Crystal, Method, new Rh–H bond length in the first product [Å], Mayer bond order (MBO) of the newly formed Rh–H bond in the first product, Partial atomic charge (Hirshfeld) on Rh in product 1 [e]
bimolecular gas-phase exchange RhH2Cl + BH3 → RhH3 + BH2Cl, ωB97X-D3(BJ), 1.51, 0.96, 0.23